Computed values

compound  symmetry  system  theory  surface energy γ [J m-2]
HfNb2O7  C2/c  (31-1) surface  DFT (r2SCAN)  1.1